antipolar orthorhombic (Pbca) Hf0.5Zr0.5O2 with Sn on 6.25% of the cation sites, clamped to the polar phase's (001) plane at -2% biaxial strain, in its own lowest orientation, one quasi-random Hf15Zr15Sn2O64 cell
functional: PBEsol
remark: not checked against measurements
shortest edge of the pseudocubic cell: 4.932 Å
middle edge of the pseudocubic cell: 5.143 Å
longest edge of the pseudocubic cell: 5.236 Å

(Ge, Ce)-codoped t-Hf$_{0.5}$Zr$_{0.5}$O$_{2}$ (P42/nmc) with dopants on 3.12% and 3.12% of cation sites, respectively, fully relaxed, single Hf$_{15}$Zr$_{15}$GeCeO$_{64}$ SQS
functional: r²SCAN
remark: not checked against measurements
shortest edge of the pseudocubic cell: 5.082 Å
middle edge of the pseudocubic cell: 5.085 Å
longest edge of the pseudocubic cell: 5.229 Å

Mg,Mo co-doped antipolar orthorhombic Pbca HfO$_{2}$ with 3.12% Mg and 3.12% Mo on the cation sites, fully relaxed, single Hf$_{30}$MgMoO$_{64}$ SQS
functional: LDA
remark: not checked against measurements
shortest edge of the pseudocubic cell: 4.941 Å
middle edge of the pseudocubic cell: 4.996 Å
longest edge of the pseudocubic cell: 5.166 Å

N-doped m-Hf$_{0.5}$Zr$_{0.5}$O$_{2}$ (P21/c), 3.12% of anion sites substituted, with 1.56% compensating O vacancies, epitaxially strained to the (111) plane of the polar phase at 0% biaxial strain, in its own lowest-energy orientation, single Hf$_{16}$Zr$_{16}$O$_{61}$N$_{2}$ SQS
functional: PBEsol
remark: not checked against measurements; the monoclinic phase is strongly distorted
shortest edge of the pseudocubic cell: 5.077 Å
middle edge of the pseudocubic cell: 5.174 Å
longest edge of the pseudocubic cell: 5.385 Å

tetragonal (P42/nmc) Hf0.75Zr0.25O2 with Ge on 6.25% of the cation sites, stress-free, one quasi-random Hf23Zr7Ge2O64 cell
functional: HSE06
remark: not checked against measurements; the tetragonal cell is distorted, and is tetragonal only on average
shortest edge of the pseudocubic cell: 5.054 Å
middle edge of the pseudocubic cell: 5.062 Å
longest edge of the pseudocubic cell: 5.208 Å

polar o-ZrO$_{2}$ with 6.25% of the cations replaced by Ga and 1.56% of the O sites left vacant as compensation, epitaxially strained to the (001) plane of the polar phase at -1% biaxial strain, in its own lowest-energy orientation, single Zr$_{30}$Ga$_{2}$O$_{63}$ SQS
functional: r²SCAN
remark: not checked against measurements
shortest edge of the pseudocubic cell: 5.011 Å
middle edge of the pseudocubic cell: 5.121 Å
longest edge of the pseudocubic cell: 5.228 Å

polar o-Hf$_{0.5}$Zr$_{0.5}$O$_{2}$ with 6.25% of the cations replaced by Lu and 1.56% of the O sites left vacant as compensation, epitaxially strained to the (111) plane of the polar phase at 0% biaxial strain, in its own lowest-energy orientation, single Hf$_{15}$Zr$_{15}$Lu$_{2}$O$_{63}$ SQS
functional: r²SCAN
remark: not checked against measurements
shortest edge of the pseudocubic cell: 5.063 Å
middle edge of the pseudocubic cell: 5.108 Å
longest edge of the pseudocubic cell: 5.266 Å

La-doped m-HfO$_{2}$ (P21/c, 12.5% cation substitution, 3.12% of O sites vacant for charge compensation, dopants filling successive cation planes normal to the polar-phase c axis), fully relaxed Hf$_{28}$La$_{4}$O$_{62}$ supercell
functional: PBEsol
remark: not checked against measurements
shortest edge of the pseudocubic cell: 5.149 Å
middle edge of the pseudocubic cell: 5.224 Å
longest edge of the pseudocubic cell: 5.329 Å

antipolar orthorhombic (Pbca) ZrO2 with uncompensated vacancies on 1.56% of the O sites, clamped to the polar phase's (001) plane at 0% biaxial strain, in its own lowest orientation, Zr32O63 cell
functional: r²SCAN
remark: not checked against measurements
shortest edge of the pseudocubic cell: 5.046 Å
middle edge of the pseudocubic cell: 5.073 Å
longest edge of the pseudocubic cell: 5.284 Å

barium and tungsten co-doped Hf$_{0.5}$Zr$_{0.5}$O$_{2}$, monoclinic P21/c polymorph, 6.25% and 6.25% of cation sites respectively, fully relaxed, single Hf$_{14}$Zr$_{14}$Ba$_{2}$W$_{2}$O$_{64}$ SQS
functional: r²SCAN
remark: not checked against measurements
shortest edge of the pseudocubic cell: 5.164 Å
middle edge of the pseudocubic cell: 5.218 Å
longest edge of the pseudocubic cell: 5.453 Å

antipolar orthorhombic (Pbca) Hf0.5Zr0.5O2 with Ga on 9.38% of the cation sites and P on 9.38% of the cation sites, stress-free, one quasi-random Hf13Zr13Ga3P3O64 cell
functional: r²SCAN+rVV10
remark: not checked against measurements
shortest edge of the pseudocubic cell: 4.975 Å
middle edge of the pseudocubic cell: 5.110 Å
longest edge of the pseudocubic cell: 5.210 Å

vacancy-compensated Sr-doped Hf$_{0.75}$Zr$_{0.25}$O$_{2}$ in the antipolar Pbca structure, 6.25% Sr on cation sites, 3.12% V_O on O sites, fully relaxed, single Hf$_{23}$Zr$_{7}$Sr$_{2}$O$_{62}$ SQS
functional: r²SCAN+rVV10
remark: not checked against measurements
shortest edge of the pseudocubic cell: 5.003 Å
middle edge of the pseudocubic cell: 5.105 Å
longest edge of the pseudocubic cell: 5.259 Å